First-principles data

Calculations on Gd incorporated on the Mg sublattice (Gd_Mg) in orthorhombic magnesium zinc oxide MgZnO2 (space group Pmc2_1) (ordered alloy) with DFT-r2SCAN yield a Bader charge on Gd for defect charge state q = +1 of 2.10 e.